- diamond cubic elemental silicon, interstitial Mn, charge 0, spin 3/2, about C3v symmetry, nucleus: Mn with 10 Si at 2.42 to 2.79 Å, part of the defect and with the most spin: r2SCAN on HSE06 geometries (remark: not checked against measurements) nuclear quadrupole coupling constant of ⁵⁵Mn 21.1 MHz